According to DFT-r2SCAN, SnNiZr half-Heusler has a shear modulus G of 80.9 GPa, an elastic modulus of 202 GPa, a Poisson's coefficient ν of 0.25, a mass per unit volume of 7.81 g/cm^3, a bulk modulus −V(∂P/∂V) of 132 GPa and an elastic anisotropy index Aᵁ of 0.07. As measured, it has a shear modulus of 75.1 GPa (half-Heusler, isotropic polycrystal, printed as c44, RUS), a Young's modulus of 214 GPa (half-Heusler, polycrystal, RUS), a Poisson's ratio of 0.249 (half-Heusler, polycrystal, RUS) and a density of 7.81 g/cm³ (MgAgAs type, X-ray density, X-ray powder diffraction).
According to r²SCAN+U, WSrLiF₈ (space group I4̄, No. 82) has an average volume of lithium atoms by Bader partitioning of 3.2 Å³, an average volume of strontium atoms by Bader partitioning of 16.7 Å³, an average volume of tungsten atoms by Bader partitioning of 8.9 Å³ and an average volume of fluorine atoms by Bader partitioning of 14.3 Å³.
According to r²SCAN+rVV10, Sn₃PbSe₄ (space group Cmmm, No. 65) has a formation energy per atom of -0.49 eV/atom.
According to DFT-r2SCAN, IrNi₅ (space group Cm, No. 8) has an ω_p of 4.57 eV, an RMS Fermi velocity of 2.60 ×10⁵ m/s, a ρλ of 7.70 ×10⁻¹⁶ Ω m², an ω_p,min of 3.44 eV, a largest intraband plasma frequency of 5.71 eV and a resistivity scaling figure of merit ρλ for the best axis of 5.03 ×10⁻¹⁶ Ω m².
At the DFT-r2SCAN level, Mg2Ir2PdZn5 (space group P4/mbm) shows a reflectivity (450 nm) of 42 %, a reflectivity (550 nm) of 50 %, a reflectivity (633 nm) of 59 % and a reflectivity (650 nm) of 60 %.
At the DFT-r2SCAN level, SnFeLa₄ (space group P1̄, No. 2) shows an average volume of lanthanum atoms by Bader partitioning of 29.9 Å³, an average volume of iron atoms by Bader partitioning of 24.8 Å³ and an average volume of tin atoms by Bader partitioning of 43.8 Å³.
According to r²SCAN+rVV10, Rb2KPaCl8 (space group P2/m) has an electric field gradient V_zz at Rb of 5.45 ×10²¹ V/m², an EFG asymmetry parameter η at the Rb site of 0.21, a size of the Rb NMR quadrupolar coupling C_Q of 17.6 MHz, a position of the highest-frequency peak in the rubidium NQR spectrum of 8.86 MHz, an electric field gradient V_zz at K of -3.05 ×10²¹ V/m² and an EFG asymmetry parameter η at the K site of 0.38.
At the DFT-r2SCAN level, PaYbSr₂O₆ (space group R3̄m, No. 166) shows a net magnetization of 0.10 μ_B/atom.